Computed values

Calculations on hexagonal CdS(11$\bar{2}$0)/rhombohedral RbLuO$_2$(10$\bar{1}$4) with r2SCAN+rVV10 yield an interface separation energy of 0.627 J/m^2, a shortest nearest-neighbor distance across the interface of 2.20 angstrom and an interfacial dipole of 1.60 eV.
With r2SCAN+rVV10 with HSE06 band edges, we obtain for I4/mmm WSi2(001) on Fm-3m NaF(100), fit 2 (remark: this method failed a lab check: a barrier's change between two metals on one substrate) an E$_c$ − E$_F$ at the interface of 2.54 eV and an E$_F$ − E$_v$ at the interface of 6.29 eV.
Calculations on rhombohedral KHoS$_2$(0001)/orthorhombic InPO$_4$(010) with r2SCAN+rVV10 yield an interface separation energy of 0.484 J/m^2, a shortest nearest-neighbor distance across the interface of 2.64 angstrom and an interfacial dipole of -3.72 eV.
With r2SCAN+rVV10, we obtain for orthorhombic ZrSi(001)/hexagonal WC(11$\bar{2}$0) an interface separation energy of 4.34 J/m^2, a shortest nearest-neighbor distance across the interface of 2.18 angstrom and a Φ(film) − Φ(substrate) of -1.15 eV.
With r2SCAN with HSE06 band edges, we obtain for a-Al$_2$O$_3$ covered by Sc$_3$Bi (remark: a learned potential made the glass; doubtful) an E$_F$ − E$_v$ at the interface of 5.09 eV.
Calculations on hexagonal WSe$_2$(0001) covered by cubic Rb$_2$S(111) with r2SCAN+rVV10 with HSE06 band edges yield a valence-band edge of the film above that of the substrate of 0.349 eV and a conduction-band edge of the film above that of the substrate of 1.89 eV.
Calculations on Pm-3m FeNi3(100) on Pbcn Mo2C(111) with r2SCAN+rVV10 yield an interface separation energy of 4.25 J/m^2, a shortest nearest-neighbor distance across the interface of 2.16 angstrom and a Φ(film) − Φ(substrate) of 0.714 eV.
Calculations on cubic TiN(100)/B1 HoN(100) with r2SCAN+rVV10 yield a shortest nearest-neighbor distance across the interface of 2.43 angstrom and an interfacial dipole of 0.0500 eV.
With r2SCAN+rVV10 with HSE06 band edges, we obtain for 1L-MoSe$_2$/1L-HfNCl (remark: this method failed a lab check: barrier for holes) a valence-band edge of the bottom layer above that of the top layer of -1.89 eV.
Calculations on Fm-3m Au(100) on C2/c V2Se9(110) with r2SCAN+rVV10 yield a shortest nearest-neighbor distance across the interface of 2.51 angstrom and an interfacial dipole of 0.141 eV.
With r2SCAN+rVV10, we obtain for I41/amd ScVO4(100) on Cmcm CaSO4(100) an interface separation energy of 1.15 J/m^2, a shortest nearest-neighbor distance across the interface of 2.28 angstrom and an interfacial dipole of 0.470 eV.
With r2SCAN+rVV10, we obtain for P63/mmc Ti2AlN(0001) on Fd-3m Ge(111) a shortest nearest-neighbor distance across the interface of 2.55 angstrom and an interfacial dipole of -0.000340 eV.
Calculations on ScSi in contact with InP(001) with r2SCAN with HSE06 band edges (remark: this method failed a lab check: a barrier's change between two contacts on one III–V crystal; this method failed a lab check: a barrier's change between two nitrides or other such compounds on Si or Ge) yield an E$_c$ − E$_F$ at the interface of 0.202 eV and an E$_F$ − E$_v$ at the interface of 1.13 eV.
Calculations on R-3m RbSmO2(0001) on Cmc21 Ag2GeS3(100) with r2SCAN+rVV10 with HSE06 band edges (remark: 4f levels left out) yield a valence-band edge of the film above that of the substrate of 1.03 eV and a conduction-band edge of the film above that of the substrate of 4.29 eV.
Calculations on rutile-type IrO$_2$(110)/tetragonal CdZnTe$_2$(001) [zincblende (100)] with r2SCAN+rVV10 yield a shortest nearest-neighbor distance across the interface of 1.91 angstrom and an interfacial dipole of 2.17 eV.
Calculations on a-Si$_{0.7}$Hf$_{0.3}$O$_2$ on GaN with r2SCAN with hybrid band edges (remark: a learned potential made the glass) yield a valence-band offset ΔE$_v$ (barrier for holes) of 2.07 eV.